Compound, Space group, Method, V/N [A^3/atom]
Ba2Hg6Sc3CrOs4O24, R-3, r2SCAN+rVV10, 12
Co2Rh, Pnma, r2SCAN, 12
cubic HfMn2Ti, No. 225, r2SCAN, 16
monoclinic BiC3Pd5, No. 5, r2SCAN, 14
NiGaTe2, P3m1, r2SCAN+rVV10, 24
hexagonal C6Ga3Mn4Mo3Sc2, No. 189, r2SCAN, 12
orthorhombic NiSe5Zr, No. 31, r2SCAN+rVV10, 21
trigonal As2GeY2, No. 156, r2SCAN, 25